First-principles data

| Formula | Case | Theory | Remark | Result |
|---|---|---|---|---|
| the aqueous cleavage of the Si-Ge bond of Si(GeH3)(SiH3)(OH)-GeH3 (a cluster model of SiGe) by F⁻ | 3 further explicit waters, etchant at 1 mol/L, associative path | ωB97M-V/C-PCM//B3LYP-D4 | this method missed its lab check; no saddle was found, so a constrained structure stands in for it | G_rel(TS2) at 25 °C (Si–Ge bond rupture, isolated reactants = 0) 33.5 kJ mol⁻¹ |
| aqueous Si-O scission with HF2⁻ as the etching species (Si(OSiH3)(OH)2-OSiH3 cluster for SiO2) | 2 further explicit waters, etchant at 1 mol/L, associative path | ωB97M-V/C-PCM//B3LYP-D4 | this method missed its lab check; in ωB97M-V/SMD it lies below a neighboring minimum, so is no barrier from that side | ΔG‡(TS2, H transfer) measured from the separated reactants at 25 °C 33.0 kJ mol⁻¹ |
| breaking of the Si-C bond by H2O attack on SiF3-CH3 (a molecular model of low-k organosilicate) in aqueous media | 6 further explicit waters, in pure water, associative path | r²SCAN-D4/SMD//B3LYP-D4 | this method missed its lab check; in ωB97M-V/SMD it lies below a neighboring minimum, so is no barrier from that side | G(TS2, 2 H transfers) − G(separated reactants) at 25 °C 18.9 kJ mol⁻¹ |
| the aqueous cleavage of the Si-N bond of SiF3-NHSiH3 (a cluster model of silicon nitride) by water | 4 further explicit waters, in pure water, associative path | ωB97M-V/C-PCM//B3LYP-D4 | this method missed its lab check; in ωB97M-V/SMD it lies below a neighboring minimum, so is no barrier from that side | ΔG‡(TS2, H transfer) measured from the separated reactants at 25 °C 19.7 kJ mol⁻¹ |
| Si-Si bond cleavage in SiH(SiH3)2-SiH3 (a cluster model of silicon) by HF2⁻ in aqueous solution | 1 further explicit water, etchant at 1 mol/L, associative path | ωB97M-V/C-PCM//B3LYP-D4 | this method missed its lab check; no saddle was found, so a constrained structure stands in for it; with so few waters the separated reactants lie too high, so the etchant seems too reactive | ΔG(TS2, Si–Si cleavage) vs. separated reactants at 25 °C 114.3 kJ mol⁻¹ |
| reaction of H3PO4 with SiF3–OSiH3 (model compound for SiO2) that cleaves the Si–O linkage in aqueous solution | no further explicit waters, etchant at 1 mol/L, associative path | ωB97M-V/SMD//B3LYP-D4 | this method missed its lab check; in ωB97M-V/SMD it lies below a neighboring minimum, so is no barrier from that side | ΔG‡(TS2, H transfer) measured from the separated reactants at 25 °C 46.1 kJ mol⁻¹ |
| H3O⁺-assisted hydrolysis of Si(OH)2F–OSi(OH)3 (a cluster mimicking SiO2) at the Si–O bond in water | 4 further explicit waters, etchant at 1 mol/L, associative path | r²SCAN-D4/SMD//B3LYP-D4 | this method missed its lab check; in ωB97M-V/SMD it lies below a neighboring minimum, so is no barrier from that side; probably too high, as the hydronium must stay beside the bond | ΔG‡(TS2, H transfer) measured from the separated reactants at 25 °C 41.2 kJ mol⁻¹ |
| aqueous cleavage of the Si-C bond of Si(OH)-CH2 at a corner of the cage Si4(CH2)6, whose other corners bear H (a cluster model of SiC) by acid hydrolysis with H3O⁺ | 3 further explicit waters, etchant at 1 mol/L, dissociative path | ωB97M-V/SMD//B3LYP-D4 | this method missed its lab check; no saddle was found, so a constrained structure stands in for it; probably too high, as the hydronium must stay beside the bond | Gibbs free energy change ΔG on going from the separated reactants to the second TS (Si–O bond formation) at 25 °C 81.4 kJ mol⁻¹ |
| reaction of H3PO4 with Si(OH)3–OSi(OH)3 (model compound for SiO2) that cleaves the Si–O linkage in aqueous solution | no further explicit waters, etchant at 1 mol/L, associative path | ωB97M-V/C-PCM//B3LYP-D4 | this method missed its lab check; the vibrations don't confirm a saddle | G_rel(TS2) at 25 °C (Si–O bond rupture, isolated reactants = 0) 66.5 kJ mol⁻¹ |
| aqueous HF cleavage of the Si-O bond of Si(OH)2-O in a Si(OH)2O(SiH2O)3 ring cluster for SiO2 | 3 further explicit waters, etchant at 1 mol/L, associative path | r²SCAN-D4/SMD//B3LYP-D4 | this method missed its lab check; in ωB97M-V/SMD it lies below a neighboring minimum, so is no barrier from that side | ΔG‡(TS2, H transfer) measured from the separated reactants at 25 °C 22.8 kJ mol⁻¹ |
| aqueous reaction SiF3-N(SiH3)2 + OH⁻ (Si–N scission, SiN_x cluster model) | 6 further explicit waters, etchant at 1 mol/L, associative path | LC-ωPBE-D3(BJ)/SMD//B3LYP-D4 | this method missed its lab check; in ωB97M-V/SMD it lies below a neighboring minimum, so is no barrier from that side | Gibbs free energy change ΔG on going from the separated reactants to the second TS (Si–O bond formation) at 25 °C -34.8 kJ mol⁻¹; fourth transition-state free energy with respect to infinitely separated reactants (silicon–nitrogen bond cleavage, 25 °C) -61.2 kJ mol⁻¹ |
| cleavage of the Si–N bond of the silicon nitride cluster model Si(NH2)2(OH)-NHSiH3 by HF in aqueous solution | 2 further explicit waters, etchant at 1 mol/L, associative path | ωB97M-V/C-PCM//B3LYP-D4 | this method missed its lab check; in ωB97M-V/SMD it lies below a neighboring minimum, so is no barrier from that side | ΔG‡(TS2, H transfer) measured from the separated reactants at 25 °C 0.0 kJ mol⁻¹; Gibbs free energy of TS3 (H transfer) relative to the separated reactants at 25 °C -4.3 kJ mol⁻¹; free energy ΔG at 25 °C of transition state 5 (transfer of hydrogen) relative to the free reactants -3.5 kJ mol⁻¹ |